Simulation summary

When the reaction HCl* → Cl* + H* on Al-terminated Al3Ti(110) precovered with 11.4 Cl per nm² (1.4 nm² cell) is calculated with RPBE//rev-vdW-DF2 (remark: not checked against measurements; the surface itself rearranges; the layer rearranges into a lower form than its reference; an adsorbed state may be short-lived; the layer has a lower arrangement that the search missed; may include a further rebuilding of the surface), the energy of reaction with all species adsorbed separately is -0.17 eV.

We ran rev-vdW-DF2//r2SCAN+rVV10 on the reaction O-AlEt(OH)* + H2O → O-Al(OH)2* + C2H6 (co-reactant's ligand exchange; following O-H* + AlEt3 → O-AlEt2* + C2H6 and then O-AlEt2* + H2O → O-AlEt(OH)* + C2H6; the grafted Al is bonded to one O and one OH of the surface) on α-cristobalite SiO2(101) with 4.9 single silanols per nm² (1.63 nm² cell) (remark: not checked against measurements) and found that its ΔE from infinitely separated reactants to infinitely separated products is -1.43 eV, its energy change on going from infinitely separated reactants to surface-bound products, before any desorb is -1.68 eV and its ΔE_des (gaseous product) is 0.25 eV.

When the decomposition of surface-bound Si3H8 to surface-bound SiH3SiH2SiH2 and H on Si-terminated IrSi(011) (b < a < c) bearing an F precoverage of 5.1 per nm² (in-plane cell area 1.57 nm²) is calculated with rev-vdW-DF2 (remark: not checked against measurements; an adsorbed state may be short-lived; it may split as it lands), the energy of reaction with all species adsorbed separately is -1.41 eV.

When the etch step (*GeCl)(*Si)2SiCl + H(g) → Si-H-Si, with the radical bridging the two atoms whose bond has parted (H• breaking the Si-Si back bond) on Si0.5Ge0.5(100)-(2×1), with one Cl on each dimer atom (at a site where one Si atom starts bonded to Cl at 2.05, Si at 2.35, Si at 2.36, Ge at 2.47 Å, 1.22 nm² cell) is calculated with RPBE//r2SCAN+rVV10 (remark: not checked against measurements; its electronic state is in doubt; one random arrangement of the alloy), the product energy with respect to the separated reactants is -0.45 eV.

We ran optB88-vdW//rev-vdW-DF2 on bond scission in Mo(NH2)(PF3)2* to give Mo(PF3)2* and NH2* on a β-Mo2N(001) slab terminated by Mo and N atoms (remark: this method puts whole depositions too far uphill) and found that its energy of reaction with all species adsorbed separately is 0.24 eV.

We ran optB88-vdW//rev-vdW-DF2 on the reaction Al(MeCp)(CH3)2* → Al(CH3)2* + (MeCp)* on Al-terminated D023-ZrAl3(110) (remark: this method puts whole depositions too far uphill) and found that its energy of reaction with all species adsorbed separately is -0.21 eV.

We ran optB88-vdW//rev-vdW-DF2 on the reaction AlCpI2* → AlI2* + (Cp)* on Al/Cu-terminated θ-CuAl2(101) (remark: this method puts whole depositions too far uphill) and found that its energy of reaction with all species adsorbed separately is 0.27 eV.

We ran HSE06-D3(BJ)//r2SCAN+rVV10 on the etch step *Al + *NH2 + HCl(g) → *Al-Cl + NH3(g) (HCl turning NH2 into NH3; once the site has reacted with 2 HCl) on bare AlN(10-10) (0.93 nm² cell) (remark: not checked against measurements) and found that its relative energy of the separated products (separated reactants = 0) is 0.30 eV.

When the reaction Si2H6* → SiH3SiH2* + H* on Si-terminated NiSi2(111) precovered with 9.5 Cl per nm² (1.15 nm² cell) is calculated with optB88-vdW//rev-vdW-DF2 (remark: not checked against measurements; the surface itself rearranges; the layer rearranges into a higher form than its reference, and a lower one may exist), the energy of reaction with all species adsorbed separately is 0.62 eV.

We ran RPBE//rev-vdW-DF2 on the reaction AlH2(acac)* → AlH2* + acac* on Al-terminated Ni2Al3(10-11) (acac: acetylacetonate) (remark: this method puts whole depositions too far uphill; a bond is so stretched that an adsorbate may be little more than its pieces) and found that its energy of reaction with all species adsorbed separately is 0.38 eV.

When the reaction O-TaCl4* + H2O → O-TaCl3(OH)* + HCl (co-reactant's ligand exchange; following O-H* + TaCl5 → O-TaCl4* + HCl; the grafted Ta is bonded to two O of the surface; one surface proton has also moved) on hydroxylated (0001) slab of hexagonal La2O3 bearing 10.0 OH per square nanometer of surface (A = 1.20 nm² per surface cell) is calculated with RPBE//r2SCAN+rVV10 (remark: not checked against measurements), the reaction energy after desorption of the gaseous product, relative to the separated reactants is 0.24 eV, the E_rxn at the most stable site found (separated products vs. separated reactants) is 0.17 eV, the reaction energy excluding product desorption (separated reactants to adsorbed products) is 0.20 eV and the energy required to desorb the gaseous product is 0.03 eV.

When the reaction Si-H + CH3OH → Si-OCH3 + H2 of one molecule with one Si-H bond in a-Si:H supercell of composition H12Si108 (hydrogen atomic fraction 10%) (representative 1.49 Å Si–H bond, attacked Si with 1 H + 3 Si neighbours, leaving H with 1 Si) is calculated with PBE0-D3(BJ) on r2SCAN+rVV10 geometries (remark: the same calculation in r2SCAN+rVV10 missed its lab check on reaction energies; a learned potential made the glass; some cells of the glass have a lower form), the ΔE_rxn (vs. free molecule + empty glass, by-product removed to the gas phase, negative = favourable) is 0.02 eV.

We ran rev-vdW-DF2 on the SiIN(C(CH3)(NCH3))(CH3)* → Me-amd* + SiI* step on NiSi(010) (Ni/Si termination, axes b < a < c) (Me-amd: N,N'-dimethylacetamidinate) (remark: not checked against measurements) and found that its energy of reaction with all species adsorbed separately is -0.56 eV.

When the reaction of adsorbed cyclo[CH(O)CHCH2CH2CHCH] with adsorbed O to adsorbed cyclo[CH(O)CHCHCH2CHCH] and OH on Rh(100) is calculated with RPBE//rev-vdW-DF2 (remark: not checked against measurements), the energy of reaction with all species adsorbed separately is -0.54 eV.

When the elementary step CH3OH* → CH3* + OH* on Ir(111) at an Cl precoverage of 7.8 nm⁻² (in-plane cell area 1.03 nm²) is calculated with optB88-vdW//rev-vdW-DF2 (remark: not checked against measurements; the layer rearranges into a higher form than its reference, and a lower one may exist; the search may have missed a lower arrangement of the layer), the energy of reaction with all species adsorbed separately is 0.63 eV.

We ran RPBE//rev-vdW-DF2 on the reaction Cu(CH3C(O)CHC(CH2)O)(acac)* → Cu(acac)* + CH3C(O)CHC(CH2)O* on Al/Cu-terminated η2-CuAl(001) (axes b < c < a) (acac: acetylacetonate) (remark: this method puts whole depositions too far uphill) and found that its energy of reaction with all species adsorbed separately is -0.78 eV.

When dissociation of adsorbed CHOH into HCO* and H* on Al-terminated NiAl(100) is calculated with r2SCAN+rVV10//rev-vdW-DF2 (remark: not checked against measurements), the energy of reaction with all species adsorbed separately is -1.54 eV.

When the reaction Si-CH3 + HBr → Si-Br + CH4 of one molecule with one Si-CH3 bond in organosilicate glass (SiCOH) with one methyl group to three Si (modelled as Si30C10O55H30) (at one 1.84 Å bond picked for a low transition state, with the attacked Si bonded to 3 O and 1 C, and the leaving C to 3 H and 1 Si at angles of 111°, 111° and 111° to the bond) is calculated with rev-vdW-DF2 on r2SCAN+rVV10 geometries (remark: the same calculation in r2SCAN+rVV10 missed its lab check on reaction energies; the glass is a bond-switching model), the ΔE_rxn (vs. free molecule + empty glass, by-product removed to the gas phase, negative = favourable) is -0.91 eV.

When the elementary step HCl* → Cl* + H* on the Al-terminated RuAl(100) surface bearing 5.6 pre-adsorbed Cl per nm² (in-plane cell area 1.07 nm²) is calculated with r2SCAN+rVV10//rev-vdW-DF2 (remark: not checked against measurements; an adsorbed state may be short-lived; the search may have missed a lower arrangement of the layer), the energy of reaction with all species adsorbed separately is -1.12 eV.

When the reaction Hf(HN(CH3)2)(N(CH3)2)2(NH2)* → Hf(N(CH3)2)2(NH2)* + HN(CH3)2* on Hf/N-terminated HfN(100) is calculated with rev-vdW-DF2 (remark: this method puts whole depositions too far uphill), the energy of reaction with all species adsorbed separately is -0.03 eV.

We ran RPBE//r2SCAN+rVV10 on the ligand transfer O* + SiF4 → O-SiF3* + F*, which hands F to a top Mg atom (originally bonded to 5 O) on bare MgO(100) (1.41 nm² cell) (remark: not checked against measurements; a halogen has also taken the site of a surface O) and found that its reaction energy relative to the separated reactants, at the most favorable site found is -0.72 eV.

When SiHI2(ads) → SiHI(ads) + I(ads) on Ti5Si3(0001) with mixed Si/Ti termination is calculated with RPBE//rev-vdW-DF2 (remark: not checked against measurements; the program warned about an electronic state), the energy of reaction with all species adsorbed separately is -1.16 eV.

When the ligand transfer F* + SiCl(CH3)3 → Cl* + SiF(CH3)3, which hands Cl to a top Zr atom (originally bonded to 5 F and 3 O) on fluorinated monoclinic ZrO2(-111) surface at a F coverage of 18.0 nm⁻² (surface area of 1.33 nm² per cell) is calculated with ωB97M-V//r2SCAN+rVV10 (remark: not checked against measurements; other bonds change too; the product has a lower form; the starting site has a lower form; the surface is metastable, as it has a lower form), the ΔE_r from isolated reactants to desorbed products is 0.80 eV and the E_des(product) is 1.46 eV.

We ran rev-vdW-DF2 on the reaction MoO2Br2* + SiI3* → MoO2Br* + SiBrI3* on Mo/Si-terminated tetragonal MoSi2(110) (remark: this method puts whole depositions too far uphill) and found that its energy of reaction with all species adsorbed separately is 0.71 eV.